First-principles data

- YCu6O8 (space group Fm-3m), neutral Y vacancy, 60-atom cell: r²SCAN average outward breathing displacement of the defect's nearest neighbours -0.028 angstrom, maximum host-atom displacement 0.063 angstrom
- SrPt4ZnSb (space group P-1, triclinic), neutral vacancy on the Pt sublattice (V_Pt) (site 3 of 4), cell size N_atoms = 42: r²SCAN average outward breathing displacement of the defect's nearest neighbours -0.101 angstrom, maximum host-atom displacement 0.476 angstrom
- Hg3Zn3Se2Te4 (space group Pmm2, orthorhombic), neutral antisite Zn on the Hg sublattice (Zn_Hg) (site 2 of 3), cell size N_atoms = 24: r²SCAN average outward breathing displacement of the defect's nearest neighbours -0.176 angstrom, maximum host-atom displacement 0.198 angstrom
- Mn5Fe7Pd2Ni2 (space group Pm, monoclinic), neutral antisite Mn on the Pd sublattice (Mn_Pd) (next to 10 Fe and 2 Mn), cell size N_atoms = 32: GGA-PBEsol (remark: doubtful) average outward breathing displacement of the defect's nearest neighbours -0.063 angstrom, maximum host-atom displacement 0.097 angstrom
- ordered Si0.5Ge0.4Sn0.1 (space group C2, monoclinic), neutral antisite Sn on the Si sublattice (Sn_Si) (next to 1 Ge, 2 Si and 1 Sn), cell size N_atoms = 40: r²SCAN average outward breathing displacement of the defect's nearest neighbours 0.172 angstrom, maximum host-atom displacement 0.180 angstrom
- IrNi3Si2 (space group Pmc21), neutral Ir vacancy, 24-atom cell: r²SCAN average outward breathing displacement of the defect's nearest neighbours -0.031 angstrom, maximum host-atom displacement 0.128 angstrom
- Li3LaAt6 (space group C2, monoclinic), neutral antisite La on the Li sublattice (La_Li) (site 2 of 3), cell size N_atoms = 30: r²SCAN average outward breathing displacement of the defect's nearest neighbours 0.189 angstrom, maximum host-atom displacement 0.388 angstrom
- HfTi6SiC4 (space group P-6m2, hexagonal), neutral vacancy on the C sublattice (V_C) (site 2 of 2), cell size N_atoms = 48: r²SCAN average outward breathing displacement of the defect's nearest neighbours 0.081 angstrom, maximum host-atom displacement 0.102 angstrom
- In7GaP7As (space group Pm, monoclinic), neutral vacancy on the In sublattice (V_In) (site 6 of 7), cell size N_atoms = 32: r²SCAN average outward breathing displacement of the defect's nearest neighbours -0.146 angstrom, maximum host-atom displacement 0.176 angstrom
- In4Ga4PSb7 (space group Pm, monoclinic), neutral antisite P on the Sb sublattice (P_Sb) (site 4 of 7), cell size N_atoms = 32: r²SCAN average outward breathing displacement of the defect's nearest neighbours -0.214 angstrom, maximum host-atom displacement 0.245 angstrom
- ScFe4Si2 (space group P4_2/mnm, tetragonal), neutral antisite Si on the Fe sublattice (Si_Fe), cell size N_atoms = 28: GGA-PBEsol (remark: doubtful) average outward breathing displacement of the defect's nearest neighbours 0.022 angstrom, maximum host-atom displacement 0.199 angstrom
- Sr2HgO2Br2 (space group C2/m, monoclinic), neutral vacancy on the Sr sublattice (V_Sr), cell size N_atoms = 28: HSE06 average outward breathing displacement of the defect's nearest neighbours 0.292 angstrom, maximum host-atom displacement 0.339 angstrom